Simulation summary

According to r2SCAN meta-GGA, Ba3Ca2Mg7 intermetallic (No. 166) (remark: metallic, and in good metals electrons carry most of the heat) has a K/G of 1.98, a longitudinal speed of sound of 3.77 km/s, a vt of 2.07 km/s, a Debye-averaged speed of sound of 2.31 km/s, a Debye temperature of 209 K and a minimum lattice thermal conductivity κ_min of 0.41 W/m-K. At the r2SCAN meta-GGA level, calcium cobalt nickel germanide (CaCoNiGe2) (No. 119) (remark: metallic, and in good metals electrons carry most of the heat) shows a K/G of 1.64, a longitudinal speed of sound of 5.28 km/s, a vt of 3.06 km/s, a Debye-averaged speed of sound of 3.39 km/s, a Debye temperature of 398 K and a minimum lattice thermal conductivity κ_min of 0.98 W/m-K.